cubic cadmium monosulfide (F-43m), Ni atom occupying a Cd lattice site (NiCd) | HSE | r_min(Ni–S), charge state q = 0: 2.36 Å | Ni displacement from the ideal lattice site, charge state 0: 0.08 Å
2H-WS2 (P63/mmc), Ni on W's site | DD-RSH-CAM | r_min(Ni–S), charge state q = 0: 2.33 Å | Ni displacement from the ideal lattice site, charge state 0: 0.28 Å | r_min(Ni–S), charge state q = -1: 2.33 Å | Ni displacement from the ideal lattice site, charge state -1: 0.34 Å | r_min(Ni–S), charge state q = -2: 2.33 Å | Ni displacement from the ideal lattice site, charge state -2: 0.28 Å